First-principles data

Calculations on orthorhombic HfNi2Ru4Zn (Amm2, no. 38) (biaxial ε∥ = -1.5%, (001) plane) with HSEsol yield an atomic volume of 13 Å^3/atom.